DFT results

[r²SCAN+U] Fe2OF3 (Cmcm): O magnetic moment = 0.21 μB
[DFT (r2SCAN)] VWFe2 (P4/mmm): V magnetic moment = -1.18 μB, W magnetic moment = -0.08 μB, Fe magnetic moment = 2.45 μB
[DFT (r2SCAN)] Li4CrNbTe2O12 (P1): Cr magnetic moment = 2.38 μB
[r²SCAN+U] Na5Cr(PO4)2F2 (P-3): Cr magnetic moment = 2.41 μB
[r²SCAN+rVV10] C12H16N3O2 (C2/c): O magnetic moment = 0.18 μB
[DFT (r2SCAN)] CsNp(PO4)2 (P-3): Np magnetic moment = 1.85 μB
[r²SCAN+rVV10] Cs3Th2PuSe6 (C2/m): Th magnetic moment = 0.12 μB, Pu magnetic moment = 5.26 μB
[r²SCAN+rVV10] ZnV2Te4 (I41/amd): V magnetic moment = 2.11 μB, Te magnetic moment = -0.12 μB
[r²SCAN+U] Tl2MnPuCl8 (P-1): Mn magnetic moment = 4.43 μB, Pu magnetic moment = 3.90 μB
[DFT (r2SCAN)] Fe4Pd2Pt3 (C2/m): Pd magnetic moment = 0.31 μB
[DFT (r2SCAN)] MnFe3 (Fm-3m): Mn magnetic moment = 3.46 μB
[r²SCAN+rVV10] K2CeCrSe4 (P2/m): Ce magnetic moment = 0.87 μB, Cr magnetic moment = 3.20 μB
[r²SCAN+U+rVV10] CuNpI6 (C2/m): Cu magnetic moment = -0.29 μB, Np magnetic moment = 3.14 μB
[DFT (r2SCAN)] GdFeSi (P4/nmm): Gd magnetic moment = 7.27 μB, Fe magnetic moment = -2.55 μB, Si magnetic moment = 0.04 μB
[DFT (r2SCAN)] Ni3IrCu2 (Fddd): Ir magnetic moment = 0.70 μB, Cu magnetic moment = 0.05 μB
[DFT (r2SCAN)] CsCl-type VMn: V magnetic moment = -1.96 μB, Mn magnetic moment = 2.62 μB
[r²SCAN+U+rVV10] RbTl2MoBr6 (P2_1/c): Mo magnetic moment = 2.32 μB
[r²SCAN+rVV10] CeBr2F (R3m): Ce magnetic moment = 0.95 μB
[DFT (r2SCAN)] Co2RuGa4 (I4/mmm): Co magnetic moment = 0.56 μB, Ru magnetic moment = -0.30 μB
[DFT (r2SCAN)] Pu4Cl5F4 (I4/m): Pu magnetic moment = 4.98 μB
[r²SCAN+rVV10] Tl3Bi3VS8 (R-3m): V magnetic moment = 1.45 μB
[DFT (r2SCAN)] CmB4O8 (C2/c): local magnetic moment on Cm = 6.21 μB
[DFT (r2SCAN)] NbFe4Pd (F-43m): Nb magnetic moment = -0.90 μB, Fe magnetic moment = 2.62 μB, Pd magnetic moment = 0.21 μB
[r²SCAN+rVV10] SrAgVTe3 (P2_1/m): V magnetic moment = 2.28 μB
[DFT (r2SCAN)] Y8PdAg2 (C2/m): Pd magnetic moment = 0.07 μB
[r²SCAN+rVV10] Rb2MgPu2Se6 (C2/m): Pu magnetic moment = 4.18 μB
[r²SCAN+rVV10] Cs4AcU3Se8 (R-3m): U magnetic moment = 2.74 μB
[DFT (r2SCAN)] V4Mn5Al (P4/mmm): Al magnetic moment = -0.13 μB
[DFT (r2SCAN)] Ba2In (Pnma): In magnetic moment = 0.14 μB
[DFT (r2SCAN)] Ti3Co20B6 (Fm-3m): B magnetic moment = -0.09 μB
[DFT (r2SCAN)] MoCrAs2 (Pmc2_1): Mo magnetic moment = -0.59 μB, Cr magnetic moment = 2.75 μB
[r²SCAN+U] FeAlCrO4 (C2/c): Fe magnetic moment = 3.32 μB, Cr magnetic moment = -2.44 μB